DFT results

At the PBEsol (partly with r2SCAN force constants) + T-matrix and Boltzmann transport level, an antimony-for-boron substitution in BN in F4̄3m (1 × 10²⁰ cm⁻³ defects in the +1 charge state, 1 unpaired electron each, excluding scattering by free carriers) (remark: the same calculation in r2SCAN missed its lab check on dopants that give free carriers; the defect's scattering is probably a little low; leaves out scattering by the defect's spin or reorientation; from a small supercell, whose images affect the defect strongly) shows a lattice thermal conductivity κL at 300 K including only the force-constant perturbation of the defect of 338 W/(m K).
According to HSE06 (partly with r2SCAN force constants) + T-matrix and Boltzmann transport, a phosphorus-for-arsenic substitution in zinc blende InAs in F4̄3m (charge-neutral) (remark: the same calculation in r2SCAN missed its lab check) has a κL at 300 K with 1 × 10¹⁷ defects/cm³ of 27.3 W/(m K), a phonon heat conductivity for 1 × 10¹⁸ defects per cubic centimetre at 300 K of 27.2 W/(m K), a lattice thermal conductivity (LTC) with 1 × 10^19 defects/cm^3 at T = 300 K of 27.0 W/(m K), a lattice thermal conductivity at 300 K for a defect concentration of 1 × 10²⁰ cm⁻³ of 24.8 W/(m K) and a lattice thermal conductivity κL (300 K, 1e21 defects/cm³) of 16.8 W/(m K).
According to HSE06 (partly with r2SCAN force constants) + T-matrix and Boltzmann transport, a magnesium-for-indium substitution in ZnInGaO₄ in R3m (ordered cell, q = +1, no phonon-electron scattering, isotropic average) (remark: the same calculation in r2SCAN missed its lab check on dopants that give free carriers; the defect's scattering is probably a little low; the real, disordered material conducts heat much less well) has a κL at 300 K with 1 × 10¹⁷ defects/cm³ of 25.4 W/(m K), a phonon heat conductivity for 1 × 10¹⁸ defects per cubic centimetre at 300 K of 25.3 W/(m K), a lattice thermal conductivity (LTC) with 1 × 10^19 defects/cm^3 at T = 300 K of 24.3 W/(m K), a lattice thermal conductivity at 300 K for a defect concentration of 1 × 10²⁰ cm⁻³ of 19.2 W/(m K) and a lattice thermal conductivity κL (300 K, 1e21 defects/cm³) of 9.81 W/(m K).
At the r2SCAN + T-matrix and Boltzmann transport level, a fluorine-for-oxygen substitution in wurtzite BeO in P6₃mc (defects of charge +1 at 1×10²⁰ cm⁻³, no scattering by free electrons or holes, mean over crystal directions) (remark: this method missed its lab check on dopants that give free carriers; the defect's scattering is probably a little low) shows a lattice thermal conductivity κL at 300 K including only the force-constant perturbation of the defect of 244 W/(m K).
According to r2SCAN + T-matrix and Boltzmann transport, an iron-for-aluminum substitution in zinc blende AlAs in F4̄3m (neutral charge state, spin moment 5 μB, defect density 1×10²⁰ cm⁻³) (remark: this method missed its lab check; leaves out scattering by the defect's spin or reorientation) has a phonon thermal conductivity at 300 K with the defect's mass mismatch but unchanged force constants of 75.6 W/(m K) and a lattice thermal conductivity κL at 300 K including only the force-constant perturbation of the defect of 68.7 W/(m K).
According to r2SCAN + T-matrix and Boltzmann transport, V_As in zinc blende GaAs (net charge +3 per defect, number density 1 x 10^20/cm^3, scattering by free charge carriers excluded) (remark: this method missed its lab check on dopants that give free carriers; the defect's scattering is probably a little low; a lower structure may have been missed; this charge state may not be the stable one) has a κL (300 K, boundary MFP 20 nm) of 4.45 W/(m K), a κL (300 K, boundary MFP 100 nm) of 7.32 W/(m K) and a κL (300 K, boundary MFP 1000 nm) of 10.8 W/(m K).
According to r2SCAN + T-matrix and Boltzmann transport, H on As's site in cubic BAs in F-43m (neutral, H relaxed off the site) (remark: this method missed its lab check; rough, as it's largely extrapolated to long waves) has a lattice thermal conductivity κL (300 K, 1e21 defects/cm³) of 33.7 W/(m K).
According to HSE06 (partly with r2SCAN force constants) + T-matrix and Boltzmann transport, a sulfur-for-phosphorus substitution in zinc blende InP (net charge +1 per defect, number density 1 x 10^20/cm^3, scattering by free charge carriers excluded) (remark: the same calculation in r2SCAN missed its lab check on dopants that give free carriers) has a phonon thermal conductivity at 300 K with the defect's mass mismatch but unchanged force constants of 71.7 W/(m K).
According to r2SCAN + T-matrix and Boltzmann transport, P on In's site in bixbyite In2O3 in Ia-3 (C2-symmetric In site, charge +2, no free-carrier scattering, 1e20 defects/cm³) (remark: this method missed its lab check on dopants that give free carriers; the defect's scattering is probably a little low) has a κL (300 K, boundary MFP 20 nm) of 2.86 W/(m K), a κL (300 K, boundary MFP 100 nm) of 4.11 W/(m K) and a κL (300 K, boundary MFP 1000 nm) of 6.39 W/(m K).
At the r2SCAN + T-matrix and Boltzmann transport level, substitutional vanadium in C in Fd3̄m (defect charge +1, V in a relaxed off-site position, scattering by free carriers excluded, 1e20 defects per cm³) (remark: this method missed its lab check on dopants that give free carriers) shows a phonon thermal conductivity at 300 K with the defect's mass mismatch but unchanged force constants of 705 W/(m K) and a lattice thermal conductivity κL at 300 K including only the force-constant perturbation of the defect of 859 W/(m K).
According to HSE06 (partly with r2SCAN force constants) + T-matrix and Boltzmann transport, F on O's site in alpha-Ga2O3 in R-3c (charge +1, no free-carrier scattering, 1e20 defects/cm³, averaged over directions) (remark: the same calculation in r2SCAN missed its lab check on dopants that give free carriers; the defect's scattering is probably a little low) has a κL (300 K, boundary MFP 20 nm) of 5.53 W/(m K), a κL (300 K, boundary MFP 100 nm) of 8.38 W/(m K) and a κL (300 K, boundary MFP 1000 nm) of 12.1 W/(m K).
According to PBEsol (partly with r2SCAN force constants) + T-matrix and Boltzmann transport, a platinum-for-silicon substitution in zinc blende SiC (defects of charge +2, ignoring scattering from mobile carriers) (remark: the same calculation in r2SCAN missed its lab check on dopants that give free carriers; the defect's scattering is probably a little low; rough, as it's largely extrapolated to long waves; from a small supercell, whose images affect the defect strongly) has a lattice thermal conductivity κL (300 K, 1e21 defects/cm³) of 40.6 W/(m K).
According to r2SCAN + T-matrix and Boltzmann transport, a rhodium-for-aluminum substitution in corundum (Al₂O₃) (charge state 0, defect concentration 1×10²⁰ cm⁻³, orientational average) (remark: this method missed its lab check) has a phonon thermal conductivity at 300 K with the defect's mass mismatch but unchanged force constants of 31.2 W/(m K) and a lattice thermal conductivity κL at 300 K including only the force-constant perturbation of the defect of 36.9 W/(m K).
According to PBEsol (partly with r2SCAN force constants) + T-matrix and Boltzmann transport, nitrogen in an interstitial position in Si-I (neutral charge state with 1 unpaired electron) (remark: the same calculation in r2SCAN missed its lab check; leaves out scattering by the defect's spin or reorientation; from a small supercell, whose images affect the defect strongly) has a κL at 300 K with 1 × 10¹⁷ defects/cm³ of 131 W/(m K), a phonon heat conductivity for 1 × 10¹⁸ defects per cubic centimetre at 300 K of 129 W/(m K), a lattice thermal conductivity (LTC) with 1 × 10^19 defects/cm^3 at T = 300 K of 115 W/(m K), a lattice thermal conductivity at 300 K for a defect concentration of 1 × 10²⁰ cm⁻³ of 74.6 W/(m K) and a lattice thermal conductivity κL (300 K, 1e21 defects/cm³) of 34.2 W/(m K).
According to PBEsol (partly with r2SCAN force constants) + T-matrix and Boltzmann transport, Cd on Al's site in wurtzite AlN in P63mc (charge -1, no free-carrier scattering, averaged over directions) (remark: the same calculation in r2SCAN missed its lab check on dopants that give free carriers; the defect's scattering is probably a little low; from a small supercell, whose images affect the defect strongly) has a κL at 300 K with 1 × 10¹⁷ defects/cm³ of 310 W/(m K), a phonon heat conductivity for 1 × 10¹⁸ defects per cubic centimetre at 300 K of 295 W/(m K), a lattice thermal conductivity (LTC) with 1 × 10^19 defects/cm^3 at T = 300 K of 239 W/(m K), a lattice thermal conductivity at 300 K for a defect concentration of 1 × 10²⁰ cm⁻³ of 121 W/(m K) and a lattice thermal conductivity κL (300 K, 1e21 defects/cm³) of 35.0 W/(m K).
At the HSE06 (partly with r2SCAN force constants) + T-matrix and Boltzmann transport level, an antimony-for-gallium substitution in α-GaN (net charge +2 per defect, number density 1 x 10^20/cm^3, scattering by free charge carriers excluded) (remark: the same calculation in r2SCAN missed its lab check on dopants that give free carriers; the defect's scattering is probably a little low) shows a κ_lat perpendicular to c at 300 K of 157 W/(m K) and a κph(300 K) along c of 146 W/(m K).
At the HSE06 (partly with r2SCAN force constants) + T-matrix and Boltzmann transport level, interstitial H in MgO in Fm-3m (charge +1, no free-carrier scattering) (remark: the same calculation in r2SCAN missed its lab check on dopants that give free carriers; the defect's scattering is probably a little low) shows a κL at 300 K with 1 × 10¹⁷ defects/cm³ of 54.8 W/(m K), a phonon heat conductivity for 1 × 10¹⁸ defects per cubic centimetre at 300 K of 54.7 W/(m K), a lattice thermal conductivity (LTC) with 1 × 10^19 defects/cm^3 at T = 300 K of 53.2 W/(m K), a lattice thermal conductivity at 300 K for a defect concentration of 1 × 10²⁰ cm⁻³ of 43.7 W/(m K) and a lattice thermal conductivity κL (300 K, 1e21 defects/cm³) of 22.1 W/(m K).
At the PBEsol (partly with r2SCAN force constants) + T-matrix and Boltzmann transport level, Br on Ge's site in zinc-blende GeSi in F-43m (ordered model, charge +1, no free-carrier scattering, 1e20 defects/cm³) (remark: the same calculation in r2SCAN missed its lab check on dopants that give free carriers; rough, as its electronic state depends on the k-points; the real, disordered material conducts heat much less well) shows a κL (300 K, boundary MFP 20 nm) of 6.44 W/(m K), a κL (300 K, boundary MFP 100 nm) of 11.3 W/(m K) and a κL (300 K, boundary MFP 1000 nm) of 17.8 W/(m K).
According to r2SCAN + T-matrix and Boltzmann transport, an arsenic-for-boron substitution in zinc blende BP in F4̄3m (defects of charge +2, ignoring scattering from mobile carriers) (remark: this method missed its lab check on dopants that give free carriers) has a κL at 300 K with 1 × 10¹⁷ defects/cm³ of 468 W/(m K), a phonon heat conductivity for 1 × 10¹⁸ defects per cubic centimetre at 300 K of 438 W/(m K), a lattice thermal conductivity (LTC) with 1 × 10^19 defects/cm^3 at T = 300 K of 331 W/(m K), a lattice thermal conductivity at 300 K for a defect concentration of 1 × 10²⁰ cm⁻³ of 167 W/(m K) and a lattice thermal conductivity κL (300 K, 1e21 defects/cm³) of 57.0 W/(m K).